Computed values

formula	space group	case	functional	remark	result
V2FeCo3	C2	+4.5% biaxial strain in the (001) plane	PET-OMat-S (machine-learned potential)	-	volume per atom 12.1 Å³ per atom
ordered Cd₀.₆Hg₀.₄Te	Imm2, #44	-	BEEF-vdW	without LO-TO splitting	maximum zone-center phonon frequency (no LO-TO splitting) 137 cm-1
Cr2Fe3Ni4	C2/m	-	r²SCAN	doubtful: it includes the strain energy of another functional's geometry	E_f 0.08 eV atom⁻¹
Li₄HF₃	Pm3̄m, #221	-	PBEsol	-	lowest zone-centre optic mode frequency (negative when imaginary) 236.6 cm-1; relative permittivity εr (electronic contribution, averaged over directions) 2.357; directionally averaged long-wavelength refractive index 1.535; optical birefringence (extraordinary minus ordinary) 0.000
Mg6S2SeTe3	P3m1	-	PBEsol+D3	-	electron effective mass m* 0.22 m0
PbCdSn₄S₆	P2/m, #10	under an applied pressure of 6 GPa	LDA	-	theoretical VBM–CBM gap 0.00 eV
GaNBr	C2/m, #12	-	LDA	doubtful	electron effective mass m* 1.02 m0
ordered Si₁.₅Ge₀.₅C	C222, #21	-	PET-OMAD-S (machine-learned potential)	-	G_Hill 98.76 GPa; Hill-averaged Young's modulus 241.8 GPa; Poisson's ratio (Hill) 0.224; calculated Vickers hardness (empirical relation) 14.91 GPa; longitudinal sound velocity vl (polycrystalline) 8.588 km/s; vt (polycrystal) 5.122 km/s
La4Zn2Al	R-3m	-	r²SCAN+SOC	doubtful: it includes the strain energy of another functional's geometry	E_f -0.24 eV atom⁻¹
RbGdTe₂	R3̄m, #166	-	M05-2X	-	theoretical VBM–CBM gap 4.00 eV
Cs4Au2AsSb	Amm2	-	PET-OMat-S (machine-learned potential)	-	E_f -0.52 eV atom⁻¹
MoSi₃C₄	Amm2, #38	under an applied pressure of 6 GPa	BEEF-vdW	-	volume per atom 10.9 Å³ per atom